Relaxed structures from a DFT study of these cases:
- solid C16H48SeSi8 (SMILES C[Si](C)(C)[Si]1([Si](C)(C)C)[Se][Si]([Si](C)(C)C)([Si](C)(C)C)[Si](C)(C)[Si]1(C)C); molecular crystal
- gaseous C16H48SeSi8 (SMILES C[Si](C)(C)[Si]1([Si](C)(C)C)[Se][Si]([Si](C)(C)C)([Si](C)(C)C)[Si](C)(C)[Si]1(C)C)

They can include metastable forms, forms that only their symmetry keeps from distorting, and reference structures, such as a clean host or a free molecule. Many lattices were held, and may come from another functional.

The crystal (C16H48SeSi8), relaxed in rev-vdW-DF2 with the lattice free:
{"group": "P2/c", "cell": {"a": 13.113, "b": 8.552, "c": 16.824, "beta": 124.18}, "sites": [["C", "4g", 0.045, 0.337, 0.5991], ["C", "4g", 0.13, 0.2985, 0.4], ["C", "4g", 0.1499, 0.0157, 0.6949], ["C", "4g", 0.196, 0.0402, 0.9738], ["C", "4g", 0.2518, 0.3148, 0.8143], ["C", "4g", 0.2944, 0.3437, 0.1727], ["C", "4g", 0.3884, 0.1678, 0.4773], ["C", "4g", 0.4334, 0.4239, 0.0805], ["H", "4g", 0.0038, 0.2873, 0.5267], ["H", "4g", 0.025, 0.3308, 0.884], ["H", "4g", 0.0456, 0.2889, 0.3991], ["H", "4g", 0.0647, 0.4613, 0.5963], ["H", "4g", 0.085, 0.0065, 0.7169], ["H", "4g", 0.106, 0.2663, 0.3278], ["H", "4g", 0.1066, 0.0408, 0.124], ["H", "4g", 0.1225, 0.0506, 0.9864], ["H", "4g", 0.1576, 0.0771, 0.8992], ["H", "4g", 0.1585, 0.4222, 0.4122], ["H", "4g", 0.1819, 0.3067, 0.8312], ["H", "4g", 0.206, 0.3405, 0.1016], ["H", "4g", 0.2333, 0.0518, 0.2463], ["H", "4g", 0.27, 0.1228, 0.0221], ["H", "4g", 0.2751, 0.3706, 0.227], ["H", "4g", 0.2757, 0.4393, 0.8175], ["H", "4g", 0.3349, 0.2524, 0.8711], ["H", "4g", 0.3351, 0.2255, 0.1879], ["H", "4g", 0.3486, 0.4278, 0.0074], ["H", "4g", 0.3603, 0.1133, 0.4083], ["H", "4g", 0.4189, 0.2879, 0.4779], ["H", "4g", 0.4674, 0.3023, 0.0953], ["H", "4g", 0.4677, 0.102, 0.5356], ["H", "4g", 0.4967, 0.4974, 0.4183], ["Se", "2f", 0.5, 0.0823, 0.75], ["Si", "4g", 0.1893, 0.2274, 0.6919], ["Si", "4g", 0.257, 0.1659, 0.493], ["Si", "4g", 0.333, 0.2516, 0.6504], ["Si", "4g", 0.4055, 0.4884, 0.1744]]}

A free molecule (16 C, 48 H, 1 Se and 8 Si atoms), relaxed in rev-vdW-DF2:
73
pbc="F F F"
H 0.705 4.066 -4.269
H 0.189 4.386 -2.596
H -0.986 3.783 -3.79
H 0.87 1.096 -5.324
H -0.831 0.86 -4.848
H 0.422 -0.247 -4.238
H 2.629 0.814 -2.272
H 2.609 2.519 -1.747
H 2.951 2.112 -3.447
H -4.651 0.849 -3.499
H -3.242 -0.241 -3.463
H -3.081 1.401 -4.133
H -2.998 3.886 -2.268
H -3.359 3.714 -0.534
H -4.639 3.443 -1.74
H -3.996 0.911 0.67
H -5.206 0.555 -0.588
H -3.835 -0.557 -0.328
H 3.143 -3.554 2.592
H 4.061 -2.112 2.1
H 4.52 -3.714 1.475
H 3.92 -1.085 -0.84
H 2.79 -1.827 -2.001
H 4.266 -2.7 -1.508
H 2.769 -5.143 -0.695
H 1.181 -4.46 -1.13
H 1.452 -5.116 0.504
H -0.621 -3.875 4.455
H 0.601 -2.585 4.356
H 0.842 -4.111 3.471
H -2.392 -4.565 1.935
H -0.901 -4.811 0.989
H -2.138 -3.668 0.414
H -2.732 -1.05 2.041
H -1.81 -0.696 3.528
H -2.935 -2.075 3.483
H -0.143 4.521 0.139
H 1.476 3.796 -0.029
H 0.875 4.275 1.579
H -1.31 2.706 3.022
H -2.161 1.352 2.239
H -2.399 3.015 1.647
H 2.02 -0.24 4.042
H 0.328 0.318 4.047
H 1.658 1.503 4.065
H 3.387 2.031 1.605
H 3.219 1.063 0.12
H 3.858 0.313 1.604
Se -0.505 -1.152 -1.126
C 0.059 3.704 -3.451
C 0.209 0.804 -4.491
C 2.343 1.835 -2.568
C -3.561 0.806 -3.34
C -3.566 3.295 -1.532
C -4.132 0.503 -0.343
C 3.662 -3.076 1.746
C 3.461 -2.035 -1.153
C 1.919 -4.55 -0.317
C 0.087 -3.369 3.778
C -1.635 -4.058 1.313
C -2.199 -1.505 2.891
C 0.581 3.836 0.611
C -1.655 2.31 2.052
C 1.334 0.532 3.656
C 3.121 1.034 1.215
Si 0.506 1.922 -3
Si -3.124 1.458 -1.621
Si 2.513 -2.852 0.26
Si -0.828 -2.655 2.284
Si -0.183 2.116 0.87
Si 1.362 0.572 1.756
Si -0.82 1.174 -1.198
Si 0.675 -1.506 0.875

A free molecule (16 C, 48 H, 1 Se and 8 Si atoms), relaxed in rev-vdW-DF2:
73
pbc="F F F"
H 2.549 2.571 -1.756
H 2.935 2.134 -3.438
H 2.63 0.855 -2.238
H 0.633 3.999 -4.343
H 0.083 4.337 -2.683
H -1.053 3.669 -3.88
H -0.782 0.727 -4.872
H 0.503 -0.318 -4.222
H 0.916 1.018 -5.331
H -4.62 0.656 -3.603
H -3.18 -0.391 -3.533
H -3.056 1.251 -4.212
H -3.074 3.75 -2.369
H -3.468 3.583 -0.642
H -4.713 3.265 -1.872
H -4.039 0.773 0.578
H -5.218 0.37 -0.696
H -3.82 -0.699 -0.404
H 4.094 -1.898 2.216
H 4.626 -3.5 1.652
H 3.22 -3.358 2.734
H 3.97 -0.96 -0.753
H 2.897 -1.783 -1.915
H 4.398 -2.578 -1.367
H 2.983 -5.059 -0.511
H 1.378 -4.456 -0.996
H 1.644 -5.05 0.662
H 0.924 -4.015 3.556
H -0.568 -3.824 4.507
H 0.605 -2.487 4.412
H -0.74 -4.82 1.048
H -2.01 -3.735 0.435
H -2.256 -4.62 1.964
H -2.726 -1.112 1.998
H -1.855 -0.704 3.501
H -2.931 -2.122 3.45
H -0.321 4.509 0.046
H 1.329 3.847 -0.081
H 0.683 4.336 1.506
H -1.463 2.704 2.948
H -2.248 1.305 2.174
H -2.539 2.948 1.549
H 0.248 0.394 4.044
H 1.534 1.627 4.066
H 1.959 -0.102 4.073
H 3.28 2.183 1.618
H 3.173 1.182 0.15
H 3.815 0.484 1.658
Se -0.444 -1.193 -1.115
C 2.32 1.86 -2.565
C -0.011 3.633 -3.525
C 0.254 0.718 -4.501
C -3.532 0.647 -3.423
C -3.641 3.15 -1.639
C -4.147 0.352 -0.434
C 3.739 -2.887 1.885
C 3.558 -1.938 -1.048
C 2.103 -4.49 -0.168
C 0.135 -3.3 3.837
C -1.509 -4.092 1.348
C -2.199 -1.536 2.867
C 0.423 3.865 0.544
C -1.776 2.279 1.979
C 1.252 0.64 3.666
C 3.058 1.17 1.243
Si 0.489 1.877 -3.03
Si -3.145 1.325 -1.703
Si 2.614 -2.752 0.369
Si -0.774 -2.645 2.312
Si -0.277 2.121 0.826
Si 1.309 0.653 1.766
Si -0.841 1.119 -1.235
Si 0.713 -1.465 0.912
